First-principles data

We ran DFT-HSE06 on MgHgZn2Se4 [P-4m2] (-1.5% biaxial strain in the (001) plane) and found that its lowest optical phonon at the zone centre (negative if imaginary) is 30.56 cm⁻¹.